Calculated properties

We ran DFT (PBE) on V3PtB3 (Cmcm, No. 63) and found that its largest atomic spin magnetic moment is 0.000 μB.
When ScTaInC (P63mc) is calculated with PET-OMAD-S (machine-learned potential), the isotropic shear modulus μ (Hill approximation) is 77.83 GPa, the Young's modulus (Voigt–Reuss–Hill average) is 192.5 GPa, the elastic tensor component C11 is 228.7 GPa, the elastic tensor component C12 is 66.37 GPa, the elastic tensor component C13 is 68.14 GPa and the elastic tensor component C33 is 233.9 GPa.
When a sheet of MnI2 (uniaxial strain ε_xx = -2%, x ∥ shortest lattice vector) is calculated with DFT (PBEsol), the calculated energy gap is 1.0 eV.
When MgAgAs-type TiPtGe (+1% (111) biaxial strain) is calculated with HSE06 hybrid DFT (remark: doubtful: it includes the strain energy of another functional's geometry), the elastic strain energy is 2.383 meV atom⁻¹.
When ordered Sn0.25Si0.25Ge0.5 (P3m1, No. 156) (+2.4% axial strain in the [11-20] direction) is calculated with r2SCAN meta-GGA (remark: without LO-TO splitting), the ω_max(Γ) is 381 cm⁻¹.
We ran DFT (PBE) on Mo2Ru2CP3 (P3m1, No. 156) (+0.75% (0001) biaxial strain) and found that its density of electronic states g(E) within roughly 0.2 eV on either side of the Fermi level is 0.649 states/eV per atom, its elastic strain energy is 1.465 meV atom⁻¹ and its half-trace of the in-plane stress tensor (compression negative) is 2.501 GPa.
When hexagonal SrMnO3 (P6_3/mmc, No. 194) is calculated with LAK (remark: not the ground state; doubtful: it includes the strain energy of another functional's geometry), the ΔE_f is -2.6 eV atom⁻¹.
When Ag2MnSnS4 (I-42m, No. 121) (+1% (001) biaxial strain) is calculated with DFT (PBEsol), the calculated energy gap is 0.0 eV. Experiment gives unstrained Ag2MnSnS4 (monoclinic) a band gap of 2.0 eV.